Simulation summary

[r2SCAN meta-GGA] MgMnSc4S8 (R3m, no. 160): average vibrational frequency of the magnesium atoms = 249 cm^-1, average vibrational frequency of the manganese atoms = 132 cm^-1, average vibrational frequency of the scandium atoms = 209 cm^-1, average vibrational frequency of the sulfur atoms = 231 cm^-1